TaNb4V2N7 (space group P-6m2) by r2SCAN+rVV10 => formation energy -1.37 eV atom⁻¹
Ti3Ir2NiGa2Si (space group Amm2) by r²SCAN => formation energy -0.83 eV atom⁻¹
CuI2Cl (space group P2_1/m) by LDA => formation energy -0.72 eV atom⁻¹
Cd2GeAs4 (space group Pnma) by optB88-vdW (remark: doubtful: it includes the strain energy of another functional's geometry) => formation energy -0.06 eV atom⁻¹